Simulation summary

Calculations on CoPt$_{3}$Ni$_{2}$ (space group C2/m, no. 12) with HSE06 yield a density of states within about 0.2 eV of the Fermi energy of 0.243 states/eV per atom, a spin polarization near the Fermi level of 1.95 % and a maximum local spin moment of 2.409 μ_B.
With r2SCAN, we obtain for the (11-20) surface of HfNbCSn (space group P-3m1) (4.9 Å film) an average nearest-neighbor distance of 2.330 Å, a geometric slab thickness excluding atomic radii of 3.318 Å and a minimum interatomic distance of 2.068 Å.